{"compound": "La3Ir4Ge4 (lanthanum iridium germanide)", "space_group": "Immm", "method": "r2SCAN", "mean Bader charge (La) [e]": 1.61, "mean Bader charge (Ir) [e]": -1.10, "mean Bader charge (Ge) [e]": -0.11}